1. K4ICl3 in Pm-3m: LDA mean electronic relative permittivity 2.646, long-wavelength refractive index (mean over directions) 1.627, birefringence (extraordinary less ordinary index) 0.000
2. CaO8SrU2 in P2/m: GGA-PBEsol mean electronic relative permittivity 6.226, long-wavelength refractive index (mean over directions) 2.495
3. Br5ClCs2LaNa in I4mm: GGA-PBEsol mean electronic relative permittivity 3.054, long-wavelength refractive index (mean over directions) 1.748, birefringence (extraordinary less ordinary index) -0.013
4. Al2O6ScY in Pmn2_1: GGA-PBEsol mean electronic relative permittivity 4.300, long-wavelength refractive index (mean over directions) 2.074
5. Al2AsSb in Pmc21: HLE16 mean electronic relative permittivity 8.769, long-wavelength refractive index (mean over directions) 2.961
6. Be2LiNaP2 in P-3m1: LDA mean electronic relative permittivity 8.842, long-wavelength refractive index (mean over directions) 2.974
7. CaGe2O8Pb3 in C2: GGA-PBEsol mean electronic relative permittivity 5.132, long-wavelength refractive index (mean over directions) 2.265
8. CsRbZn2P2 in P-3m1: HLE16 mean electronic relative permittivity 5.789, long-wavelength refractive index (mean over directions) 2.406
9. K4Ba4Hg4BiSb3 in P-43m: GGA-PBEsol (remark: doubtful) mean electronic relative permittivity 18.69, long-wavelength refractive index (mean over directions) 4.323
10. GeMg4O8Si in F-43m: GGA-PBEsol mean electronic relative permittivity 3.211, long-wavelength refractive index (mean over directions) 1.792, birefringence (extraordinary less ordinary index) 0.000
11. Ac4BrCl3O4 in I4mm: r²SCAN mean electronic relative permittivity 3.841, long-wavelength refractive index (mean over directions) 1.960, birefringence (extraordinary less ordinary index) -0.036
12. S2SeTeZn4 in Cm: GGA-PBEsol (remark: doubtful) mean electronic relative permittivity 7.177, long-wavelength refractive index (mean over directions) 2.679
13. Mg3O6W in R-3: GGA-PBEsol mean electronic relative permittivity 4.154, long-wavelength refractive index (mean over directions) 2.038
14. Ga2O4SSb2Se in I4mm: GAM mean electronic relative permittivity 7.673, long-wavelength refractive index (mean over directions) 2.770
15. LuScB2O6 in R-3: GGA-PBEsol mean electronic relative permittivity 3.724, long-wavelength refractive index (mean over directions) 1.930, birefringence (extraordinary less ordinary index) -0.096
16. Al5As4Ga3P4 in Cm: r2SCAN+D4 (remark: doubtful) mean electronic relative permittivity 11.17, long-wavelength refractive index (mean over directions) 3.342
17. AuBO2 in C2/c: N12 mean electronic relative permittivity 3.806, long-wavelength refractive index (mean over directions) 1.951
18. H3LiO6Si2 in Fdd2: r2SCAN+D3(BJ) mean electronic relative permittivity 2.373, long-wavelength refractive index (mean over directions) 1.540
19. AcO6ScTe in P312: EV93 mean electronic relative permittivity 3.656, long-wavelength refractive index (mean over directions) 1.912, birefringence (extraordinary less ordinary index) -0.101
20. CsK3Na4Se2Te2 in I4mm: GGA-PBEsol mean electronic relative permittivity 4.256, long-wavelength refractive index (mean over directions) 2.063
21. AgZnPS3O in P1: GGA-PBEsol mean electronic relative permittivity 5.384, long-wavelength refractive index (mean over directions) 2.320
22. Br3CsZn in C2/m: GAM mean electronic relative permittivity 2.878, long-wavelength refractive index (mean over directions) 1.696
23. Sr2PoS in P4/mmm: r2SCAN+D3(BJ)-ATM mean electronic relative permittivity 5.216, long-wavelength refractive index (mean over directions) 2.284, birefringence (extraordinary less ordinary index) -0.039
24. MgSe3Zn2 in I-4m2: LDA mean electronic relative permittivity 6.558, long-wavelength refractive index (mean over directions) 2.561